{"formula": "low-cristobalite SiO2 (101) facet terminated by single silanols at 4.9/nm²", "case": "Cl atom (in Cl4Mo; bonded to Mo; one of 2 alike) of the adsorbed product of the step O-H* + MoCl5 → O-MoCl4* + HCl, surface concentration Γ = 0.61 nm⁻²", "xc": "r2SCAN ΔSCF on r2SCAN+rVV10 geometries", "remark": "not checked against measurements; the product may have lower forms", "core-level Cl 2p3/2 binding-energy shift (relative to Cl bonded to H in gaseous HCl) [eV]": -1.97, "initial-state part of the Cl 2p3/2 shift (relative to Cl bonded to H in gaseous HCl) [eV]": 0.63, "final-state (screening) part of the Cl 2p3/2 shift (relative to Cl bonded to H in gaseous HCl) [eV]": -2.60}
{"formula": "the gas-phase dissociative electron attachment e⁻ + BrCN → CN⁻ + Br", "case": "parent molecule: cyanogen bromide", "xc": "CCSD(T)//ωB97X-D3(BJ)", "remark": "not checked against measurements", "thermochemical threshold energy at 0 K [eV]": -0.15}
{"formula": "slab model of the orthorhombic Pca21 Hf0.5Zr0.5O2 (111) surface (free-standing, 8 cation layers)", "case": "bare faces, alternately stacked Hf and Zr planes, polar direction parallel to c", "xc": "r2SCAN+rVV10", "remark": "not checked against measurements", "polar displacement in the film's middle as a share of the bulk's (along the bulk's direction) [%]": 76, "polar displacement of the cations relative to the anions in the film's middle (in-plane magnitude) [Å]": 0.223, "polar displacement of the cations relative to the anions in the film's middle (toward the positive face) [Å]": 0.059}
{"formula": "clean Si(001)-2×1, strained by −1.5% in its plane", "case": "reaction Si2H6(g) → Si2H5* + H* (dissociative adsorption) at the two atoms of one dimer (bare Si and bare Si), 2.29 nm² cell", "xc": "transition-state theory on r2SCAN+rVV10", "remark": "this method missed its lab check on barriers", "log10 of the rate constant of crossing the barrier in s⁻¹ (from the adsorbed state, 800 °C)": 10.7, "log10 of the rate constant of crossing the barrier in s⁻¹ (from the adsorbed state, 1000 °C)": 10.8}